Nb2Mo5W5 (space group P2/c) by HISS => near-Fermi-level density of states (DOS, window half-width ≈ 0.4 eV) 0.330 states/eV per atom